{"compound": "a-In-Ga-O (cation ratio In:Ga = 3:1)", "system": "O atom (of a hydroxyl; neighbours In at 2.18 Å (which has 6 O), In at 2.20 Å (5 O), In at 2.33 Å (6 O); H at 0.971 Å; 0.97 Å from the defect) at interstitial H (charge +1; as a hydroxyl; nearest metals In at 2.7 Å, In at 2.7 Å, In at 2.8 Å, Ga at 3.1 Å and In at 3.5 Å), 1 eV broadening, energies calibrated against the measured ZnO peak", "method": "r²SCAN with a full core hole", "remark": "not checked against measurements; a learned potential made the glass", "absolute height of the 1st of 2 peaks in the oxygen K-edge absorption spectrum [Mb]": 1.62, "O K-edge XAS peak cross-section (peak 2 of 2) [Mb]": 0.71}
{"compound": "rutile TiO2", "space_group": "P42/mnm", "system": "As on O's site", "method": "r²SCAN", "remark": "this charge state isn't settled", "QTAIM charge of the As atom with the defect in the +7 charge state [e]": 2.89}
{"compound": "otherwise adsorbate-free InN(11-20) surface", "system": "reaction H2(g) + Cl* → H* + HCl(g) (exchange with a surface group; the molecule's H atom bonds to the surface group's Cl atom, and the rest of the molecule stays on the surface) at a surface In atom, neighbouring N site occupied by H, cell area 1.40 nm²", "method": "r²SCAN+rVV10", "remark": "not checked against measurements; the saddle covers only part of the step", "activation energy from the adsorbed state [eV]": 0.75, "transition-state energy relative to the separated reactants [eV]": 0.61, "overall energy barrier including desorption (largest rise from any state to a later one) [eV]": 1.43}
{"compound": "polar orthorhombic (Pca21) HfO2 with S on 1.56% of the anion sites", "system": "stress-free, Hf32O63S cell", "method": "r²SCAN", "remark": "not checked against measurements", "polycrystalline bulk modulus in the Hill approximation [GPa]": 216, "G_VRH [GPa]": 114}
{"compound": "vacuum-separated Hf0.5Zr0.5O2 (101) slab containing 8 cation planes and constructed from the non-centrosymmetric orthorhombic structure (space group Pca2_1)", "system": "polar axis c, Hf and Zr in alternate planes, with 1 × (3 O replaced by 2 N) on each face per 37 Å² cell, faces named by its polarization as cut", "method": "HSE06 on r²SCAN+rVV10 geometries", "remark": "not checked against measurements; the film left that phase as it relaxed, and what it became depends on the search; the k-mesh can miss a band edge", "ionization energy (IE) of the surface toward which the polarization points [eV]": 5.89, "IE of the P⁻ face [eV]": 5.82, "electron affinity (positive polarization face) [eV]": 1.21, "P− surface electron affinity [eV]": 1.14, "calculated E_gap (counting any surface states) [eV]": 4.68}
{"compound": "pristine MgO (100) facet", "system": "Hf atom (in a molecule with no bond to the surface; bonded to 3 N and 5 C) of intact adsorbed HfCp(NMe2)3, 0.71 nm⁻² coverage", "method": "r²SCAN+rVV10", "shortest Hf–N bond length [Å]": 2.04, "longest Hf–N bond [Å]": 2.12, "shortest Hf–C bond length [Å]": 2.53, "longest Hf–C bond [Å]": 2.54, "height relative to the topmost heavy atom of the surface before adsorption [Å]": 3.4}
{"compound": "hexagonal ruthenium metal", "space_group": "P6_3/mmc", "system": "cleavage along a (0001) plane doped with Fe at Ru sites, 3.95 Fe atoms/nm² (1 per 4 primitive surface cells), charge-neutral supercell, cleaved between atomic layers 2.13 Å apart", "method": "PBEsol on rescaled r²SCAN geometries", "remark": "not checked against measurements; may be of another magnetic state", "relaxed cleavage energy (sum over both faces) [J/m²]": 6.00}
{"compound": "silicon", "system": "S_{Si}-S_{Si} pair, lowest-energy structure taken separately for each charge", "method": "r²SCAN", "relaxation volume for q = +2, E_F at the VBM [Å3]": 1.3, "trace of the relaxation volume tensor for q = +2, E_F at the CBM [Å3]": -4.3, "linear strain dependence of the formation energy under in-plane biaxial tension on (001), defect charge +2, Fermi level pinned at the valence band edge [meV/%]": -10, "dE_f/dε for uniaxial stress ∥ [110] (ε > 0 in tension, q = +2, E_F = E_VBM, min. over orientations) [meV/%]": -73, "max. dE_f/dε over orientations (uniaxial stress ∥ [110], tensile ε > 0, q = +2, E_F = E_VBM) [meV/%]": 63}
{"compound": "amorphous Ga-Zn oxide (Ga:Zn = 1:5)", "system": "Zn atom (bonded to 3 O; 3.61 Å from the defect) at an O vacancy (charge 0; the missing O was bonded to 4 Zn; nearest metals Zn at 1.6 Å, Zn at 1.7 Å, Zn at 1.7 Å, Zn at 2.0 Å and Zn at 3.1 Å)", "method": "LAK on r²SCAN geometries", "remark": "such values missed their lab check; a learned potential made the glass", "⁶⁷Zn C_Q [MHz]": 52.6}
{"compound": "Ge substituting for one Ti atom at a depth of 1.1 Å in Si/Ti-terminated Ti5Si3(0001)", "method": "r²SCAN+rVV10 on rescaled rev-vdW-DF2 geometries", "remark": "the same calculation in rev-vdW-DF2 missed its lab check on pure metals; the slab may have a lower magnetic state", "substitutional energy of Ge at the Ti site (μ_Ge and μ_Ti from the pure solids) [eV]": 2.20, "solute segregation energy (zero at the corresponding site 3.8 Å deep, negative where this site is more stable) [eV]": -0.04}
{"compound": "a single Ni adatom on Al(100)", "method": "RPBE", "remark": "the same calculation in r2SCAN+rVV10 missed its lab check on barriers; the adatom is metastable, as it's lower once it enters or rearranges the surface", "ΔE_hop, easy direction [eV]": 0.360}
{"compound": "β-Si3N4(0001) with 6.0 NH2 and 6.0 NH per nm²", "system": "band of the N-H stretch of hydrogen-bonded NH bonded to Mo and Si (one mode per cell) at the reacting site after the step N-H* + Mo(NtBu)2(NMe2)2 → N-Mo(NtBu)2(NMe2)* + HNMe2, 1.5 nm² cell", "method": "GGA-PBEsol", "remark": "not checked against measurements; the product may have lower forms", "IR intensity per cell with the field normal to the surface [km/mol]": 110}